Computed values

revTPSS gives the LiBaBi (11-20) surface (space group P6_3/mmc) (7.5 Å film) (remark: doubtful: it includes the strain energy of another functional's geometry) a surface energy of 0.67 J/m².
DFT-r2SCAN gives Zr_Ti (site 3 of 3) in HfNbTi3C5 (space group R3m) (1 in 12) a density of states within about 0.4 eV of the Fermi level of 0.211 states/eV per atom.
DFT-r2SCAN gives the layered perovskite distrontium ruthenate (001) surface (12.7 Å film) a surface energy of 0.80 J/m².
PET-OMat-S (machine-learned potential) predicts that Vac_K× (14-fold site) in K5PtAuO2 (space group P4/mmm) (36-atom cell, from the pure elements) has a formation energy of 0.84 eV.
SevenNet-l3i5 (machine-learned potential) gives In4AlP2Sb3 (space group Cm) (remark: without LO-TO splitting) a highest zone-center phonon frequency of 338 cm⁻¹.
BLYP predicts that La_Sc (next to 8 Al) in Sc4AgAl3 (space group Pmmm) (1 in 16) (remark: doubtful: it includes the strain energy of another functional's geometry) has a substitution energy of 0.71 eV.
DFT-PBEsol gives the Hf3Mo2Pd (010) surface (space group Cmmm) (6.9 Å film) a surface energy of 2.67 J/m².
DFT-HSE06 predicts that the (100) surface of CaRuSn (space group P4/nmm) (11.3 Å film) has a work function of 3.54 eV.
DFT-r2SCAN gives Bi substituting for Se (next to 3 Ta) in HfTaS2Se2 (space group Cm) (1 in 12) (remark: doubtful: it includes the strain energy of another functional's geometry) a substitution energy of 2.19 eV.
DFT-PBEsol predicts that Rh2AgSi (space group P4/mmm) has a bulk modulus of 200 GPa.
DFT-HSE06 gives the WPtCu (100) surface (space group P4/nmm) (6.9 Å film) a work function of 4.67 eV.
mTASK predicts that Al_As× in Al3P2As (space group P-4m2) (48-atom cell) (remark: doubtful) has a net spin moment of the cell of 2.014 μB.
BEEF-vdW gives the Ta2Co3Au2 (0001) surface (space group R-3m) (19.9 Å film) (remark: doubtful: the cells may be in different spin or electronic states, so their differences needn't come from the stated change) a density of states within about 0.2 eV of the Fermi level of 0.844 states/eV per atom.
SevenNet-0 (machine-learned potential) predicts that Cu2AlGaTe4 (space group C2) has a volume of 28.0 Å³ per atom.
DFT (LDA) gives Te_S (next to 2 Cu and 1 V) in RbCu2VS4 (space group Ama2) (1 in 16) (remark: doubtful: it includes the strain energy of another functional's geometry) a substitution energy of 1.18 eV.
DFT-r2SCAN predicts that the (101) surface of rutile WO2 (space group P42/mnm) (7.1 Å film) has a density of states within about 0.2 eV of the Fermi level of 0.303 states/eV per atom.